| Compound | Symmetry | System | Method | Remark | Result |
|---|---|---|---|---|---|
| (Zn, Si) co-doped layered hexagonal AlN with 16.7% Zn and 16.7% Si on the cation sites, layers held flat | - | in-plane lattice fixed to that of wurtzite (0001) at -1% biaxial strain, one Al<sub>32</sub>Zn<sub>8</sub>Si<sub>8</sub>N<sub>48</sub> special quasirandom structure | r2SCAN | not checked against measurements | a-axis length 3.072 Å; lattice parameter c 4.818 Å |
| amorphous In-Ga-O with In:Ga = 2:1 | - | O atom (bonded to 1 In and 2 Ga; 2.96 Å from the defect) at an O vacancy holding one H (charge +1; as H on metal; the missing O was bonded to 1 In and 2 Ga; nearest metals Ga at 1.8 Å, Ga at 2.0 Å, In at 2.6 Å, In at 3.3 Å and In at 3.3 Å) | HSE06 on r²SCAN geometries | such values missed their lab check; a learned potential made the glass | nuclear quadrupole coupling constant C_Q of ¹⁷O 5.30 MHz |
| SiC | F-43m | in shear on (001) along [100], other stresses relaxed | RPBE | the same calculation in r2SCAN missed its lab check; the crystal gives way abruptly | ideal shear strength (first maximum of the true stress) 59.4 GPa |
| H-terminated Ge(110) (one H per surface Ge atom) | - | etch step (*Ge)(*GeH)Ge(OH)2 + H2O(g) + H2O(g) → (*Ge)Ge(OH)3 + *GeH2 + H2O(g) (H2O breaking the Ge-Ge chain bond, with a second H2O as the proton's relay; once the site has reacted with 1 H2O), in-plane cell area of 1.36 nm² | r²SCAN+rVV10 | not checked against measurements | co-adsorption energy of the two reactant molecules (negative if bound) -1.02 eV; ΣE(isolated products) − ΣE(isolated reactants) 0.50 eV; ΔE<sub>rxn</sub> (separated reactants → separated products, best site found) 0.44 eV; adsorbed product complex energy with respect to the isolated reactants 0.14 eV; energy required to desorb the volatile reaction product 0.36 eV |